Computed values

Compound  Space group  Functional  Result
double perovskite Sr2FeIrO6  C2/m  r2SCAN+U  DOS(E_F) (with SOC) 0.25 per eV per atom
Mn2VO4  P1  r2SCAN+U  atomic volume 11.4 Å3/atom
Cs2CePm2Se6  C2/m  r2SCAN+rVV10  atomic volume 36.0 Å3/atom
CaAl4S7  Pmn2_1  r²SCAN  m_e* along a 0.52 m₀; electron effective mass along the c axis 1.0 m₀; m_e* along b 1.3 m₀
SrPt2Si  P6_222  r²SCAN  calculated E_g^SOC 0.00 eV
PaHSe2  R3m  r2SCAN+rVV10  B_0 42 GPa
MnSnTe4  P2/m  r2SCAN+rVV10  Mn spin moment magnitude (with SOC) 3.68 μ_B; Te spin moment magnitude (with SOC) 0.12 μ_B; net spin moment with SOC 3.06 μB per formula unit
Zr2NbGa  P4/mmm  r²SCAN  spectral extent of optical hyperbolicity 0.00 eV; average imaginary part of the interband relative permittivity (800–2500 nm) 42
InGaThBr6  P-31c  r2SCAN+rVV10  average Bader charge of In 0.78 e; average Bader charge of Ga 0.69 e; average Bader charge of Th 2.44 e; average Bader charge of Br -0.65 e
LaScPt2Zn  I-4m2  r²SCAN  formation enthalpy -1.07 eV atom⁻¹
In2Rh3O8  C2/m  HSE06  calculated band gap E_g 0.60 eV
CuSeF6  P-1  r²SCAN  atomic volume 12.9 Å3/atom
TiO(SO4)·H2O  P212121  r²SCAN  average Bader charge of Ti 2.41 e; average Bader charge of H 0.66 e; average Bader charge of S 4.12 e; average Bader charge of O -1.31 e
LaZrRh  P4/nmm  r²SCAN  L* 75; CIELAB a* 2; colour coordinate b* -3; C* value in CIELAB color space 3
Zr4AuInN2  P-6m2  r²SCAN  formation enthalpy -1.22 eV atom⁻¹
Y2Ag3ScS6  C2/m  r2SCAN with spin–orbit coupling  spin splitting of the valence band 0.00 meV; valence-band spin-splitting coefficient α 0.00 eV Å; spin splitting of the conduction band 0.00 meV; SOC-induced spin-splitting parameter α (conduction band) 0.00 eV Å
Pt2Cu9Au  P4/mmm  r²SCAN  (ρλ)_max (worst transport axis) 11.6 ×10⁻¹⁶ Ω m²
Sr2Zn5Al  Cmcm  r²SCAN  L* 85; CIELAB a* -1; colour coordinate b* 10; C* value in CIELAB color space 10
CsRb4F5  C2/m  r²SCAN  average Bader charge of Cs 0.89 e; average Bader charge of Rb 0.88 e; average Bader charge of F -0.88 e
Sr3RhBi3  C2/m  r2SCAN+rVV10  calculated band gap E_g 0.00 eV
CsKCu2I4  I222  r2SCAN+rVV10  number of electrons in occupied 5p states per I atom 5.6; VBM-referenced center of mass of the occupied I 5p partial DOS -2.09 eV
Sr2BiNiO6  P2_1/c  HSE06  calculated smallest direct gap 1.51 eV
CsCeAgS3  Cmcm  HSE06  calculated smallest direct gap 2.03 eV; calculated E_g^SOC 1.72 eV; calculated lowest direct bandgap including spin-orbit interaction 1.89 eV
DyOsB4  Pbam  r²SCAN  formation enthalpy -0.65 eV atom⁻¹